First-principles data

| crystal | symmetry | system | functional | remark | result |
|---|---|---|---|---|---|
| monoclinic HfO2 | P21/c | La on Hf's site next to Zr on Hf's site, charge +2, spin 3/2, about C1 symmetry, nucleus: O with 3 Hf at 2.13 to 2.28 Å and 1 O at 2.37 Å, with the most spin | PBEsol on HSE06 geometries | - | isotropic ¹⁷O hyperfine coupling a -6.47 MHz; axial ¹⁷O hyperfine coupling b (A∥ = a + 2b) -24.5 MHz; quadrupole coupling eQVzz/h of ¹⁷O -7.75 MHz; net spin on the atom (in its Voronoi cell) 0.503 electrons |
| alpha-aluminium oxide | R3̄c | Y substitutional on Al next to a Hf substitutional on Al, charge 0, spin 1/2, about C3 symmetry, nucleus: O with 3 Al at 1.84 to 1.98 Å and 1 Hf at 2.04 Å, 2.04 Å from the atom with the most spin, mean of 3 alike | PBEsol on HSE06 geometries | - | isotropic ¹⁷O hyperfine coupling a 1.48 MHz; axial ¹⁷O hyperfine coupling b (A∥ = a + 2b) -2.44 MHz; net spin on the atom (in its Voronoi cell) 0.030 electrons |
| ordered Hf₀.₅Zr₀.₅O₂ | Pc | Ta substitutional on Hf next to a N substitutional on O, polar orthorhombic phase, Hf and Zr in alternate (001) planes, charge +1, spin 1/2, on the O site with 2 Hf and 1 Zr at a mean 2.11 Å, about C1 symmetry, nucleus: O with 1 Ta at 2.07 Å, 1 Hf at 2.08 Å and 1 Zr at 2.20 Å, 2.64 Å from the atom with the most spin | PBEsol on HSE06 geometries | this charge is never the stable one | isotropic ¹⁷O hyperfine coupling a -6.12 MHz; axial ¹⁷O hyperfine coupling b (A∥ = a + 2b) -8.71 MHz; quadrupole coupling eQVzz/h of ¹⁷O 1.38 MHz; net spin on the atom (in its Voronoi cell) 0.053 electrons |
| monoclinic ZrO2 | P21/c | Sn on Zr's site, charge -1, spin 1/2, about C1 symmetry, nucleus: O with 3 Zr at 2.13 to 2.23 Å and 1 Sn at 2.34 Å, 2.34 Å from the atom with the most spin | r²SCAN on HSE06 geometries | this charge is never the stable one; in a test radical the isotropic part was over 25% off the all-electron value | isotropic ¹⁷O hyperfine coupling a -48.8 MHz; axial ¹⁷O hyperfine coupling b (A∥ = a + 2b) -6.54 MHz |